Crystal & System & Method & Remark & Result \\
\hline
Au2 cluster on Ti(0001) & most stable horizontal arrangement & DFT (PBEsol) & the program warned about an electronic state; the slab's magnetism may be an artefact & minimum intra-cluster Au-Au bond length 3.02 Å; min. distance to a surface titanium atom 2.60 Å; net spin magnetisation of the cluster by Hirshfeld partitioning 0.0 μ_B; adhesion energy from a single-point free-cluster reference at the supported geometry (positive if bound) 7.57 eV \\
β-Si$_{3}$N$_{4}$(0001) covered with NH$_{2}$ (6.0 nm⁻²) and NH (6.0 nm⁻²) & band of the bend of NH bonded to two Si (mixed with the torsion of NH2 bonded to Si; the 4th highest in wavenumber of 4 such; one mode per cell) at the reacting site before the step N-HfCl3* + NH3 → N-HfCl2(NH2)* + HCl (earlier: HfCl4 binds at N-H and loses Cl as HCl), slab model with a cell area of 1.5 nm² & r2SCAN+rVV10 & such values missed their lab check in r2SCAN+rVV10 & harmonic wavenumber 692 1/cm; harmonic frequency ω of the deuterated analog (D for H) 492 1/cm \\